DFT results

Q: What does LAK ΔSCF on r2SCAN geometries give for a Ga atom (neighbours O at 1.79, 1.81, 1.85 and 1.86 Å; nearest metal In at 2.88 Å) in low-density amorphous InGaZnO4 (5.24 g/cm³) (defect-free, quenched sample 6) (remark: not checked against measurements; a learned potential made the glass)?
A: The Ga 2p chemical shift in binding energy, referenced to the average of all Ga sites in the defect-free film is -0.32 eV.